SCAN gives Fe2PbTi (Fm-3m) a calculated smallest direct gap of 0.271 eV. HSE06 hybrid DFT predicts that BeAl2Te3Se (P1) has a calculated smallest direct gap of 2.449 eV. DD-r2SCANH gives C3IN (P2_1/m) (constrained to the C3BrN lattice) a calculated smallest direct gap of 5.036 eV. r2SCAN meta-GGA gives Be4S5Se3Zn4 (R3m) a calculated smallest direct gap of 2.716 eV.